At the SCAN level, NbNi2Mg in P4/mmm (on the lattice of NbNi2In) shows a density of states within about 0.2 eV of the Fermi level of 0.562 states/eV per atom and a mean Fermi velocity of 3.879 10⁵ m/s. Experimentally, SnO2 (P42/mnm) has a highest zone-centre phonon of 782 cm⁻¹ (rutile, single crystal, B2g). According to PET-MAD-S 1.6 (machine-learned potential), rutile SnO2 in P4_2/mnm, No. 136 (remark: without LO-TO splitting) has a highest zone-center phonon of 760 cm-1. According to DFT-HSE06, Ba2ZnCuP2 in P-6m2, No. 187 has a magnetic moment of 0.1 μB/atom. At the rVV10 level, AgAsCO in P21/m (remark: without LO-TO splitting) shows a highest zone-center phonon of 1874 cm-1.